At the r2SCAN on r2SCAN+rVV10 geometries level, a surface Pt atom (bonded to 9 Pt, and to N of the adsorbate; 0.1 Å above the adsorbate-free surface's top heavy atom; one of 2 alike) beside the adsorbed product of the step NH3 → NH2* + H* (NH3 dissociates at a bond to H) on bare Pt(111) (coverage 0.94 per nm²) (remark: the program warned about the relaxation's electronic state; the product may have lower forms) shows an atoms-in-molecules (AIM) charge on Pt in the ground state of 0.14 e and a final-state partial charge on Pt from Bader analysis, including the charge of the core hole of 0.16 e.